Calculations on a Zn atom (bonded to 4 O; 3.81 Å from the defect) at interstitial H (charge -1; as H on metal; nearest metals Zn at 1.7 Å, In at 1.8 Å, Zn at 2.9 Å, Ga at 3.2 Å and In at 3.4 Å) in amorphous InGaZnO4 (cooled at 270 K/ps) with r2SCAN (remark: not checked against measurements; a learned potential made the glass; usually not the lowest form at this charge; includes a lasting rearrangement of the glass; without the cell's charged background, about 0.2 eV higher per unit of positive charge; with the core hole its sign may differ) yield an initial-state Zn 1s core-level binding energy shift relative to the Zn average in the defect-free film of -0.06 eV and a change in the atom's initial-state Zn 1s binding energy on introducing the defect of 0.38 eV.